Calculated properties

r2SCAN run on monoclinic ordered Mg0.625Zn0.375O [P2/m], v_{Mg}^{0} (site 2 of 3), 32-atom simulation cell finished: computed widest gap near the Fermi level = 3.553 eV, computed gap between filled and empty levels = 0.000 eV
LDA+U run on trigonal MnS2O6F2 [P-3], ultrathin sheet, layer number N = 1 finished: ionization potential = 7.08 eV
HSE06 run on Ge2SiC [Pm], P substituting for Si (next to 3 C), 1 in 6 (remark: doubtful: the average over energy may be far from the value at the Fermi level itself, and can even change the other way) finished: density of states within about 0.4 eV of the Fermi level = 0.071 states/eV per atom
r²SCANh+SOC run on rhombohedral Sn3PtS7Te [R3m] finished: computed widest gap near the Fermi level = 1.002 eV, computed gap between filled and empty levels = 1.002 eV
LDA run on GeSi2 [Pmna], (001) surface, 11.0 Å film, hydrogen-capped finished: ionization potential = 4.77 eV
PBEsol run on Cu3Al [P63/mmc], neutral H interstitial, 24-atom cell, Al-rich finished: formation energy = 0.37 eV
HSE06 run on rock-salt SnTe [Fm-3m], Zr_{Sn}, 1 of 16 replaced (remark: doubtful: the moment doesn't fit the electron count, so bands are partly filled on this k-mesh) finished: computed widest gap near the Fermi level = 0.429 eV, computed gap between filled and empty levels = 0.000 eV, net spin moment of the cell = 1 μB, largest spin moment on one atom = 0.665 μB [measured: undoped SnTe (NaCl type, Fm-3m): band gap = 0.3 eV]
HSE06 run on lithium zirconium selenide (LiZrSe2), slab cut parallel to the (11-20) plane, thickness ~11 Å, Te replacing the outermost Se atoms finished: computed band gap = 0.00 eV
r2SCAN run on CaZnP [C2/m] finished: hole mass (harmonic mean over directions) = 0.888 m_e
r2SCAN run on tetragonal AgCu2 intermetallic [I4/mmm] finished: formation energy = 0.09 eV/atom
MS-PBEl run on MgCdSSe [P4/mmm], Au substituting for Mg, 1 in 8 (remark: doubtful: it includes the strain energy of another functional's geometry) finished: substitution energy = 4.00 eV
r2SCAN run on tetragonal ZrNbGa intermetallic [I4/mmm], (100) facet, 9.6-Å-thick slab finished: mean distance to the nearest neighbour = 2.738 Å, distance between the film's outermost nuclei = 7.715 Å, shortest distance between two atoms = 2.684 Å